First-principles data

## BaNaMg2In2 (space group P-3m1)
LDA results
density of states within about 0.2 eV of the Fermi level: 0.668 states/eV per atom

## InSbSe2 (space group P4/mmm)
HSE06 results
volume: 25.6 Å³ per atom

## Ti6InSi (space group P-6m2)
PBEsol results
energy of formation: -0.32 eV per atom

## TaNb3CN (space group Cm)
optB88-vdW results
remark: doubtful: it includes the strain energy of another functional's geometry
energy of formation: -0.75 eV per atom

## InAl3Sb4 (space group Pmm2)
LDA results
volume: 29.9 Å³ per atom

## AlPO3Se (space group P1)
r2SCAN+rVV10 results
mean electron mass: 0.45 electron masses

## L12 TaCo3 (space group Pm-3m), +0.8% equibiaxial strain in (111)
HSE06 results
density of states within about 0.2 eV of the Fermi level: 0.345 states/eV per atom
mean Fermi velocity: 4.432 10⁵ m/s
energy relative to the unstrained cell: 2.817 meV/atom
mean in-plane stress, positive in tension: 4.724 GPa

## PtGe2 (space group Pnnm), -1% equibiaxial strain in (001)
PBEsol results
lowest optical phonon at the zone centre (negative if imaginary): 72.96 cm⁻¹

## LiBrF2 (space group R-3m)
r2SCAN-L results
energy of formation: -1.73 eV per atom

## Fr2NaBiH2F4 (space group I4/mmm)
r2SCAN results
volume: 19.9 Å³ per atom

## Na3Ca3AsSb2 (space group P-62m)
MS1 results
mean electron mass: 0.51 electron masses

## Fr3TeSe (space group P-6)
PET-MAD-S 1.6 (machine-learned potential) results
remark: doubtful
bulk modulus: 16 GPa

## Ge3Si2C (space group P3m1), -0.5% equibiaxial strain in (10-10)
SevenNet-0 (machine-learned potential) results
volume: 18.0 Å³ per atom

## K4ZnP2 (space group R-3m)
PBEsol+D3(BJ) results
calculated band gap: 1.14 eV

## Y2S3 (space group C2/c), lattice parameters set to Sc2S3 values
HSE06 results
calculated band gap: 1.81 eV
measured: unstrained Y2S3 (monoclinic, P21/m): band gap = 2.58 eV

## Mg2PtPd (space group P4/mmm)
PET-OMat-S (machine-learned potential) results
shear modulus (Hill average): 51.95 GPa
Young's modulus (Hill average): 134.4 GPa
elastic constant C11: 180.8 GPa
elastic constant C12: 59.97 GPa
elastic constant C13: 89.91 GPa
elastic constant C33: 136.8 GPa